Calculated properties

When LuTaO4 (I-4m2) is calculated with MACE-MPA-0 (machine-learned potential) (remark: doubtful: the cell is unstable against strain in DFT), the elastic stiffness constant C44 is 31.12 GPa, the polycrystalline Poisson's ratio ν (Hill average) is 0.369, the longitudinal wave velocity of the polycrystalline aggregate is 5.401 km s⁻¹, the v_t (polycrystal) is 2.459 km s⁻¹ and the Debye characteristic temperature from elastic data is 338.8 K.

When Mn2OSe (I-42d, #122) is calculated with DFT-PBEsol (remark: not the ground state), the elastic stiffness constant C44 is 28.70 GPa, the largest atomic spin magnetic moment is 3.988 μ_B, the polycrystalline Poisson's ratio ν (Hill average) is 0.358, the longitudinal wave velocity of the polycrystalline aggregate is 3.948 km s⁻¹, the v_t (polycrystal) is 1.855 km s⁻¹ and the Debye characteristic temperature from elastic data is 238.7 K.